Calculations on rhombohedral CrV4 [R-3m] (at 12 GPa) with r²SCAN+SOC yield a computed band gap of 0.00 eV.